Simulation summary

| compound | space group | system | method | remark | result |
|---|---|---|---|---|---|
| amorphous In-Ga-Zn oxide (In:Ga:Zn = 2:1:2) | - | O atom (bonded to 3 In at 2.08 to 2.11 Å), defect-free, quenched sample 2 | r2SCAN | such values missed their lab check; a learned potential made the glass; the sign means little, as η is near 1 | ¹⁷O quadrupolar coupling constant C_Q -3.81 MHz; quadrupolar asymmetry parameter ηQ 0.96 |
| NiAl | No. 221 | missing Ni atom (v_Ni) | r2SCAN + defect scattering theory | not checked against measurements | Δρ0/c in the dilute limit 4.15 μΩ cm per at.% |
| perovskite CaZrO3 | - | (110) film at +2% biaxial strain, space group Pnma, pseudocubic axes a ≤ b | PBEsol on r2SCAN+rVV10 geometries | not checked against measurements | ⟨Z*aa⟩ of O -2.77 e; bb component of the Born effective charge tensor averaged over O sites -2.77 e; avg. O Born effective charge (BEC, cc component) -2.69 e |
| amorphous HfO2 with 6.7 F per nm² | - | ligand transfer F* + AlCl2(CH3) → Cl* + AlFCl(CH3), which hands Cl to a top Hf atom (originally bonded to 5 F and 1 O), 1.19 nm² cell | transition-state theory on r2SCAN+rVV10 | this method missed its lab check on barriers; a higher saddle may lie on the way; one patch of a glass that a learned potential made; the products lie above the transition state; the surface is metastable, as it has a lower form | log10 of the rate constant (s⁻¹) from the adsorbed state at 150 °C 6.5; log10 of the rate constant (s⁻¹) from the adsorbed state at 250 °C 7.7; log10 of the rate constant (s⁻¹) from the adsorbed state at 350 °C 8.5 |
| CHNH dissociation into CH and NH on the Ni-terminated (100) surface of δ-Ni2Si (lattice axes b < a < c) | - | - | r2SCAN+rVV10//rev-vdW-DF2 | not checked against measurements | reaction energy for separately adsorbed reactants and products 0.35 eV |
| a proton bound to O at the 180° domain wall on (110) in polar orthorhombic (Pca21) HfO2 | - | with the tetragonal pattern reversed and the polar layers in register, charge +1, defect at (0.25, 0.75, 0.25) of the non-polar parent's cell, 3-fold O site, one defect per 73 Å² of wall | PBEsol on r2SCAN+rVV10 geometries | not checked against measurements; uncorrected for its images' field, which can attract the wall | binding energy of the defect to the domain wall, positive for attraction 0.153 eV; energy difference between the two domains (absolute value) 0.000 eV |
| low-density a-InGaZnO4 (5.53 g/cm³) with interstitial O | - | at a site where it rests at charge 0 as a peroxide ion, with O bonded to Zn at 1.96 Å, In at 2.13 Å, and O bonded to In at 2.18 Å, In at 2.24 Å, In at 2.33 Å | r2SCAN | a learned potential made the glass; not checked against measurements, and a related check on crystals missed; a single hole may be bound too weakly; one site in one model; includes a lasting rearrangement of the glass | (0/-1) charge transition level below the CBM 0.34 eV; (-1/-2) charge transition level below the CBM 0.94 eV; acceptor ionization energy (0/-1) 1.06 eV; (-1/-2) charge transition level above the VBM 0.46 eV |
| hydroxylated m-ZrO2(-111) at a bridging OH coverage of 4.5 nm⁻² | - | C atom (in C12H33HfN4; bonded to 2 H, N and C; one of 4 alike) of reacted Hf(NEtMe)4 (turned into C12H33HfN4 (with H from the slab, on O and Zr)), coverage 0.75 per nm² | r2SCAN+rVV10 | other products may be lower | length of the shortest carbon–hydrogen bond 1.09 angstrom; largest bonded C–H distance 1.10 angstrom; bond distance R(C–N) 1.46 angstrom; d(C–C) 1.53 angstrom; height above the topmost non-hydrogen atom of the adsorbate-free surface 3.9 angstrom |
| Se-site-doped 2H-WSe2 (P63/mmc) with an atomic ratio As/(Se + As) of 2.08% (6.7×10²⁰ cm⁻³) | - | bulk layered crystal, periodic array of neutral dopants, at the undoped r2SCAN+rVV10 lattice, no spin-orbit coupling | LAK on r2SCAN+rVV10 geometries | not checked against measurements; the sampled k-points may miss some valleys | EV − EF 0.279 eV; conduction band edge energy measured from the Fermi level 1.425 eV |
| sigma-5 (310)[001] symmetric tilt grain boundary in fcc Cu with Si impurity | - | one solute atom per 0.81 nm² | RPBE | only its sign in r2SCAN was checked against measurements | ΔW_sep per solute atom (Rice-Wang), solute at the most stable site of either fracture surface, negative for embrittlement 0.01 eV |
| reaction TaCl4Br(g) + e⁻ → TaCl4(g) + Br⁻(g) | - | - | B2GP-PLYP-D3(BJ)//ωB97X-D3(BJ) | not checked against measurements | thermochemical onset at 0 K -0.13 eV |
| tBuSH adsorbed on α-cristobalite SiO2(101) with 4.9 single silanols per nm² | - | coverage 0.61 per nm², intact | rev-vdW-DF2//r2SCAN+rVV10 | the same calculation in r2SCAN+rVV10 missed its lab check | adsorption energy (negative if bound) -0.59 eV |
| vertical stack of monolayer BN (top) and polar monolayer CuInP2Se6 (bottom) | - | √7×√7 on 1×1 cells, rotated by 19°, the polar layer strained to fit, the polar layer's dipole away from BN, which lies on its side without the Cu | rev-vdW-DF2 | not checked against measurements | VB edge position relative to E_vac on the upper side -5.920 eV; conduction band edge with respect to the vacuum level above the slab -5.184 eV |
| cerium-doped ZrO2, antipolar orthorhombic phase (Pbca), dopant concentration 9.38% of cation sites | - | stress-free, one quasi-random Zr29Ce3O64 cell | r2SCAN+rVV10 | - | shortest pseudocubic lattice parameter 5.075 angstrom; intermediate pseudocubic lattice constant 5.125 angstrom; longest pseudocubic lattice constant 5.284 angstrom |
| organosilicate glass (SiCOH) with one methyl group to three Si (modelled as Si30C10O55H30) | - | reaction Si-O + HCl → Si-Cl + H-O of one molecule with one Si-O bond, at one 1.62 Å bond picked as typical, with the attacked Si bonded to 4 O, and the leaving O to 2 Si at an angle of 132° to the bond, with the molecule beside it, before it reacts | r2SCAN+rVV10 | the glass is a bond-switching model | internuclear distance r between the attacked silicon and the leaving oxygen 1.62 angstrom; Si···Cl separation of the attacked centre and the guest molecule's Cl 4.17 angstrom; distance between the Cl of the molecule and the transferred H 1.30 angstrom; d(O_leaving–H_transferred) 3.09 angstrom |
| adsorbed SiCl2 on bare Rh(111) | - | coverage 1.01 per nm², intact | r2SCAN+rVV10 | at best metastable, as a reacted form is lower in r2SCAN+rVV10 | shortest Si-Rh bond length between adsorbate and surface 2.26 angstrom; shortest Cl-Rh bond length between adsorbate and surface 2.50 angstrom; largest change in d(Si–Cl) from the free to the adsorbed molecule 0.096 angstrom |
| gas-phase dissociative electron attachment e⁻ + MoOCl(NMe2) → MoOCl + NMe2⁻ | - | - | B2GP-PLYP-D3(BJ)//ωB97X-D3(BJ) | not checked against measurements; a ground state's spin is unsure | thermochemical onset at 0 K 3.02 eV |
| HCHO* dissociation to CH2* + O* over the Ru/Si-terminated CsCl-type RuSi(110) slab | - | - | rev-vdW-DF2 | - | dTS(C-O), breaking bond 2.06 angstrom; TS imaginary mode frequency with a frozen slab (absolute value) 353 cm⁻¹; net Bader charge of the adsorbate at the transition state -1.30 e; zero-point vibrational energy correction to the forward reaction barrier -0.07 eV |
| gas-phase dissociation WO2(OMe) → WO(OMe) + O | - | - | CCSD(T)//ωB97X-D3(BJ) | not checked against measurements | D_0 7.23 eV |
| single oxygen atom on the (111) face of silver | - | - | transition-state theory on r2SCAN+rVV10 | this method missed its lab check on barriers | k_hop per path along the easiest direction (T = 25 °C) 2.1e+07 s⁻¹; k_hop per path along the easiest direction (T = 100 °C) 2.7e+08 s⁻¹; k_hop per path along the easiest direction (T = 250 °C) 5.1e+09 s⁻¹; k_hop per path along the easiest direction (T = 400 °C) 2.6e+10 s⁻¹ |
| loss of one H atom from adsorbed CH3NH2 to the Co(0001) surface, leaving CH3NH* and H* | - | - | rev-vdW-DF2 | not checked against measurements | reaction energy for separately adsorbed reactants and products -0.05 eV |
| Mg_6 on graphene | - | lowest form found, unreacted with the surface | r2SCAN+rVV10 | this method missed its lab check; a larger cell may hold a lower, longer shape | −E_form per atom of the adsorbed cluster, relative to isolated adatoms (positive = stable) 0.49 eV; ΔE for detaching one adatom to infinite separation on the surface 0.59 eV; E_f/atom, referenced to the bulk metal 1.18 eV; average binding energy per atom of the supported cluster, free-atom reference (positive = bound) 0.63 eV; ΔE of fission into supported clusters of size 4 and 2 1.28 eV; ΔE of fission into supported clusters of size 3 and 3 1.77 eV |
| adsorbed CCHCHCCHC on Ni(111) | - | - | rev-vdW-DF2 | this method missed its lab check | formation energy w.r.t. CH4(g) + H2(g) 7.14 eV |
| Ti(NH2)I4* → Ti(HI)(NH)I3* on N/Ti-terminated TiN(100) | - | - | r2SCAN+rVV10//rev-vdW-DF2 | the same calculation in rev-vdW-DF2 missed its lab check; further bonds break past the saddle | transition-state energy relative to the adsorbed reactant 1.30 eV |